Computed values

Crystal  Symmetry  System  Theory  Remark  Result
monoclinic hafnium(IV) oxide  -  complex formed by niobium on the hafnium site and indium on the hafnium site (NbHf–InHf), total spin moment of 1 μB in the +1 charge state and 0 μB in the 0 charge state  HSE06 + one-dimensional multiphonon theory  the host also self-traps holes; from an extrapolated curve; such values missed their lab check badly, and real capture can be far faster  direct multiphonon capture cross-section at 300 K (hole capture at charge 0) 1.3e-15 cm²; direct multiphonon capture cross-section at 150 K (hole capture at charge 0) 2.9e-16 cm²; direct multiphonon capture cross-section at 450 K (hole capture at charge 0) 2.6e-15 cm²; direct multiphonon capture coefficient at 300 K (hole capture at charge 0) 8.4e-09 cm³/s; activation energy of the capture cross-section near 300 K (hole capture at charge 0) 0.05 eV
HCHO on PF₃-precovered Ir(111) (2.9 PF₃/nm²)  -  slab cell with a surface area of 1.03 nm²  RPBE//rev-vdW-DF2  the same calculation in rev-vdW-DF2 missed its lab check on clean surfaces; an adsorbed state may be short-lived  change in adsorption energy from the clean surface (positive if weaker) 0.03 eV
zinc-blende GaAs  F-43m  Sn on Ga's site next to interstitial H, charge +1, spin 1/2, about C3v symmetry, nucleus: Ga with 4 As at 2.45 to 2.47 Å, 4.09 Å from the atom with the most spin, mean of 3 alike  PBEsol on HSE06 geometries  this charge is never the stable one; the isotropic part lacks core polarization  isotropic ⁶⁹Ga hyperfine coupling a 19.5 MHz; axial ⁶⁹Ga hyperfine coupling b (A∥ = a + 2b) 5.41 MHz
rhombohedral lanthanum aluminium oxide  R3̄c, #167  complex formed by silicon on the aluminum site and magnesium on the aluminum site (SiAl–MgAl), ground-state structure at each charge state q  HSE06  rough, as the host's stress is far from linear; the supercell may bias an open shell's anisotropy; not checked against measurements  slope of the formation energy with tensile biaxial strain in the (001) plane (charge +2, Fermi level at the valence band top) -164 meV/%; slope of the formation energy with tensile strain under uniaxial stress along [100] (charge +2, Fermi level at the valence band top, minimum over orientations) -47 meV/%; slope of the formation energy with tensile strain under uniaxial stress along [100] (charge +2, Fermi level at the valence band top, maximum over orientations) -19 meV/%
α-cristobalite SiO₂(101) surface with 4.9 single silanol groups/nm²  -  reaction O-SiH3* + glycol → O-SiH2(OCH2CH2OH)* + H2 (co-reactant's ligand exchange; following O-H* + SiH3(NiPr2) → O-SiH3* + HNiPr2; the grafted Si is bonded to one O of the surface), A_cell = 1.63 nm²  transition-state theory on RPBE//r²SCAN+rVV10  r2SCAN+rVV10 missed its lab check on barriers; a higher saddle may lie on the way  log10 of the rate of crossing the barrier in s⁻¹ (from the gas at 1 Torr, per free site, 100 °C) -17.3; log10 of the rate of crossing the barrier in s⁻¹ (from the gas at 1 Torr, per free site, 200 °C) -14.0; log10 of the rate of crossing the barrier in s⁻¹ (from the gas at 1 Torr, per free site, 300 °C) -11.8; log10 of the rate of crossing the barrier in s⁻¹ (from the gas at 1 Torr, per free site, 400 °C) -10.3; log10 of the rate constant of crossing the barrier in s⁻¹ (from the adsorbed state, 100 °C) -5.8; log10 of the rate constant of crossing the barrier in s⁻¹ (from the adsorbed state, 200 °C) -2.1
ZnInGaO4  R3m  Fe on Ga's site, ordered model, neutral, 5 unpaired electrons, 1e20 defects/cm³  HSE06 (partly with r²SCAN force constants) + T-matrix and Boltzmann transport  the same calculation in r2SCAN missed its lab check; leaves out scattering by the defect's spin or reorientation; the real, disordered material conducts heat much less well  lattice thermal conductivity at 300 K (along c) 17.7 W/(m K)
outward diffusion of H at the Cu(100) surface  -  the most weakly bound atom of an adsorbed layer of 15.4 H atoms/nm² (9 per cell), with the others left on the surface, from its most stable site up to 2.15 Å deep to that on the surface  rev-vdW-DF2  not checked against measurements; a host atom moved far off its site; metastable, as a structure with another adatom moved lies lower; rough, as the saddle is mainly a motion of other atoms; the saddle leads to a state with another adatom moved  zero-point correction to the barrier 0 eV; rate prefactor (300 °C) 7e+12 s⁻¹
θ-aluminum(III) oxide  -  nitrogen on the oxygen site (NO), O site surrounded by 3 Al atoms averaging 1.83 Å away, m_tot(q = +3) = 0 μB, m_tot(q = +2) = 1 μB  HISS  it has rearranged away from the named sites; the same atoms are lower as another defect; a lower electronic state was found; such values missed their lab check  vertical emission energy if radiative (electron capture at charge +3) 1.15 eV; vertical photoionization energy (hole release from charge +3) 6.69 eV
CH₂OH* on I-precovered Mo(321), 6.3 I nm⁻²  -  slab cell with a surface area of 1.11 nm²  RPBE//rev-vdW-DF2  the same calculation in rev-vdW-DF2 missed its lab check on clean surfaces  formation energy (against CH4(g), H2O(g) and H2(g)) 2.04 eV; change in adsorption energy from the clean surface (positive if weaker) 1.06 eV
Si(110) surface with each topmost Si atom bonded to one F atom  -  etch step (*Si)(*SiF)2SiF + HCl(g) → (*Si)(*SiF)SiClF + *SiHF (HCl breaking the Si-Si chain bond), A_cell = 1.25 nm²  RPBE//r²SCAN+rVV10  r2SCAN+rVV10 missed its lab check on barriers  activation barrier (from the adsorbed state) 1.98 eV; transition-state energy (relative to the separated reactants) 2.12 eV; reverse barrier 1.15 eV; overall barrier (largest rise from any state to a later one) 2.12 eV
dissociation of adsorbed AlBr₂ into AlBr* and Br* on Al-terminated ZrAl₃(110) (D0₂₃ structure)  -  -  RPBE//rev-vdW-DF2  -  activation barrier from the adsorbed reactant 0.21 eV
elementary step HCOOH* → HCOO* + H* on CH₂CHCHCH₂-covered Ru(0001) with 2.0 preadsorbed CH₂CHCHCH₂ per nm²  -  slab cell with a surface area of 1.02 nm²  RPBE//rev-vdW-DF2  any barrier to entering the layer is left out  energy of the transition state relative to the gas-phase reactant 0.12 eV